DFT (PBEsol) run on cubic CuScSr2O6 (Fm-3m) finished: ΔH_f = -2.17 eV atom⁻¹
DFT (LDA) run on MnFeCo3Ni3 (P4mm) (remark: doubtful: it includes the strain energy of another functional's geometry) finished: ΔH_f = 0.02 eV atom⁻¹